compound  symmetry  method  result
Nb2Li16ON8  R-3, No. 148  r2SCAN meta-GGA  electron effective mass for density of states calculations 2.7 m₀; electron effective density of states (Nc) at 300 K 1.1e+20 cm^-3; energy separation to the next conduction band 0.19 eV; hole effective mass m_h* 4.4 m₀; DOS effective mass m*_DOS (holes) 12 m₀; effective density of states in the valence band at 300 K 1.1e+21 cm^-3
TaW  P-1  r2SCAN meta-GGA  NN W–W separation 2.72 Å; nearest-neighbour Ta–W distance 2.74 Å
InAg2BaTe4  I-42m, No. 121  r2SCAN+rVV10  V_zz(In) 0.19 ×10²¹ V/m²; indium electric field gradient (EFG) asymmetry parameter 0.00; magnitude of e²qQ/h at the In site 3.50 MHz; max. NQR freq. (In) 0.583 MHz; V_zz(Te) -38.6 ×10²¹ V/m²; tellurium electric field gradient (EFG) asymmetry parameter 0.11
Y5P4S  I4/m  r2SCAN meta-GGA  computed band gap 0.0 eV